Calculated properties

HSE06 run on GeBiSbTe₄ (R3m), freestanding sheet, 1 monolayer finished: calculated band-gap energy = 0.63 eV [experiment: bulk GeBiSbTe4 (trigonal, R-3m): band gap 0.2 eV]
r2SCAN run on PdNiSi (P6̄2m), (101̄0) face, d_slab = 21.2 Å finished: electronic density of states near the Fermi level (within about 0.2 eV) = 0.267 states/eV per atom